| Formula | System | Theory | Theoretical VBM–CBM gap [eV] |
|---|---|---|---|
| NiAu2Zn2 | slab model of the (001) surface, thickness: approx. 11 Å, indexing: ordered cell, substitution: Mg for outermost Zn | r2SCAN | 0.0 |